[r²SCAN] Pb6Sn4S6Te3Se (space group Cm) (remark: doubtful: it includes the strain energy of another functional's geometry): formation energy from the elements = -0.49 eV/atom